DFT results

crystal, space group, case, functional, remark, result
La-Mg-Cu compound LaMgCu₂, "P6₃/mmc, No. 194", r2SCAN structure, LAK, -, "ρλ along the a axis at constant λ 10.7 ×10⁻¹⁶ Ω m²; product of bulk resistivity and electron mean free path for current along c, with constant mean free path 24.8 ×10⁻¹⁶ Ω m²; constant-mean-free-path ρλ (harmonic mean over the three principal axes) 13.2 ×10⁻¹⁶ Ω m²"
antifluorite Ir₂P, -, r2SCAN structure, HSE, the lattice has imaginary phonons at 295 K in one or more functionals, ρλ at constant λ 9.31 ×10⁻¹⁶ Ω m²